DFT results

Task: estimate the r²SCAN on r²SCAN+rVV10 geometries result for a surface Cu atom (bonded to 9 Cu, and to O of the adsorbate; 0.1 Å above the adsorbate-free surface's top heavy atom; one of 2 alike) beside reacted SO2Cl2 (split into O2S (on Cu) and 2 × Cl (on Cu)) on pristine copper (111) substrate (surface coverage 1.14 nm⁻²) (remark: other products may be lower).
Answer: Bader charge of Cu (ground state) 0.18 e and Bader charge of Cu (with the core hole, counting its charge) 0.68 e